First-principles data

Crystal	Symmetry	System	Functional	Remark	Result	observed
BaPdS2O6	No. 15	-	PBEsol	without LO-TO splitting	highest zone-center phonon frequency 996 cm-1	-
Ga2BAs3	No. 119	+1.5% biaxial strain in the (001) plane	r²SCAN	-	strain normal to the (001) plane -1.067 %	-
ordered In0.25Ga0.75Te0.5S0.5	No. 156	at 1.5 GPa	r²SCAN	-	calculated smallest direct gap 0.314 eV	-
ordered BeCdS0.5Te1.5	No. 25	on the lattice of Be2Hg2STe3	PET-MAD-S 1.6 (machine-learned potential)	without LO-TO splitting	highest zone-center phonon frequency 480 cm-1	-
Hf2Ta3NbN6	P-6m2	-	r²SCAN	-	volume 11 Å³/atom	-
CsCdBiCl6	No. 149	-	r²SCAN+SOC	-	mean electron effective mass 2.41 m_e	-
MnCo3Ga4	P4/mmm	+3% uniaxial strain along [001]	HISS	-	volume 14 Å³/atom	-
MgB2Se3S	No. 8	-	PBEsol	-	static dielectric constant 13	-
aluminium nitride	No. 136	-	r²SCAN+rVV10	-	calculated band gap 4.5 eV	AlN (2H, P63mc): band gap = 6.2 eV (300 K)
ordered Hg0.25Cd0.75Te	No. 38	-	HSE06	-	lowest optical phonon at the zone centre (negative if imaginary) 23.94 cm⁻¹	-
ordered Ti3Al0.5In0.5N	No. 225	-	LDA	-	volume 14 Å³/atom	-
NiAs-type ScTe	P63/mmc	-	r²SCAN	-	volume 26 Å³/atom	-
Sn2MoSiO6	No. 146	-	r²SCAN+rVV10	-	lowest optical phonon at the zone centre (negative if imaginary) -970.7 cm⁻¹	-
diniobium pentoxide	No. 2	on the lattice of V2O5	LDA	-	calculated band gap 2.7 eV	unstrained Nb2O5 (amorphous): band gap = 3.4 eV
distrontium diphosphate	No. 12	+1.12% shear strain between [001] and [010]	r²SCAN	-	lowest optical phonon at the zone centre (negative if imaginary) 50.54 cm⁻¹; mean electronic relative permittivity 2.567; long-wavelength refractive index (mean over directions) 1.602	-
titanium(II) selenide	No. 187	on the lattice of TiS	CHGNet 0.3.0 (machine-learned potential)	-	lowest optical phonon at the zone centre (negative if imaginary) 317.5 cm⁻¹	-
gallium(III) antimonide	No. 136	-	PBEsol	-	formation energy 0.0 eV/atom	GaSb (zincblende, F-43m): formation enthalpy = -43.9 kJ/mol (300 K)
Li2BeSi	F-43m	-	SCAN	-	calculated smallest direct gap 1.266 eV	-
LaYTa2O8	No. 3	+2.4% biaxial strain in the (001) plane	r²SCAN	without LO-TO splitting	highest zone-center phonon frequency 785 cm-1	-
Li3RhO4	Cmmm	-2% biaxial strain in the (010) plane	HSE06	-	calculated band gap 2.1 eV	-
VNi6Cd	No. 123	-	PET-OMat-S (machine-learned potential)	-	bulk modulus 175 GPa	-
PbSiO4	No. 13	-	r²SCAN	-	formation energy -1.9 eV/atom	-
SrPb5Se6	No. 12	-	PET-OMat-S (machine-learned potential)	-	volume 30 Å³/atom	-
BaSrZrPdO6	No. 216	-	PBEsol	doubtful: the cell and its end members may not have kept one structure	energy of mixing from Ba2ZrPdO6 and Sr2ZrPdO6 in the Fm-3m structure 3.971 meV/atom	-